Simulation summary

SrZn₁₁ in I4₁/amd, no. 141, neutral Zn vacancy defect, 4b site (0, 0.25, 0.38), under Zn-rich conditions
functional: r²SCAN
unrelaxed formation energy: 0.80 eV

(001)-oriented β-Ag₂HgI₄ surface, terminated by half a layer of Ag, with 2 I beneath, from the bulk band edges
functional: r²SCAN+rVV10
ionization energy: 6.20 eV

La2NbO5 in I4/m, (101) surface, ending in O over La, from the bulk band edges
functional: r²SCAN
ionization energy: 5.06 eV

GeIn₂Se in I4̄2d, no. 122, Tb incorporated on the In sublattice, defect formation energy minimized over growth conditions
functional: r²SCAN+rVV10 with HSE06 band edges
remark: further charges may be stable
formation energy with Fermi level at valence band top (charge +2): 2.22 eV
formation energy with Fermi level at valence band top (charge 0): 2.26 eV